{"compound": "monoclinic Pt₃IrSi₄", "space_group": "Pm", "system": "(001) plane strained biaxially by +3%, remaining dimensions unchanged", "method": "PBE", "average nearest-neighbor distance ⟨d_NN⟩ [angstrom]": 2.442, "minimum first-shell distance around Pt [angstrom]": 2.426, "maximum first-shell bond length around platinum [angstrom]": 3.016}